First-principles data

With PET-OMat-S (machine-learned potential), we obtain for CeFeGe$_3$ (space group No. 107) (at 2.5 GPa) (remark: without LO-TO splitting) a top optical phonon of 326 cm⁻¹.

Calculations on AlSnSe$_2$ (space group No. 140) with r²SCAN yield an energy of formation of -0.7 eV per atom.